{"compound": "As2BaIrMn", "space_group": "I-4m2", "method": "r2SCAN", "remark": "metallic, and in good metals electrons carry most of the heat", "B/G ratio": 2.16, "compressional wave velocity [km/s]": 3.80, "transverse sound velocity [km/s]": 2.03, "average speed of sound [km/s]": 2.27, "Debye temperature θD [K]": 243, "glass limit of κ_lat [W/m·K]": 0.56}
{"compound": "ILuSe", "space_group": "Pmmn", "method": "r2SCAN+rVV10", "B/G ratio": 1.28, "compressional wave velocity [km/s]": 2.68, "transverse sound velocity [km/s]": 1.66, "average speed of sound [km/s]": 1.83, "Debye temperature θD [K]": 169, "glass limit of κ_lat [W/m·K]": 0.32}